DFT results

According to hybrid DFT (HSE06), Be2GeSi7O18 [P1] (carriers: electrons) has a smallest principal electron effective mass (HSE06) of 0.56 mₑ, a me* (HSE06, heaviest direction) of 1.06 mₑ, an assured m*_DOS,e (HSE06) of 0.68 mₑ, a minimum same-k energy spacing from the lowest conduction band to the next near the conduction band minimum in HSE06 of 0.97 eV and a minimum direct CB1–CB2 splitting near the CBM (HSE06, up to 5 eV) of 0.97 eV.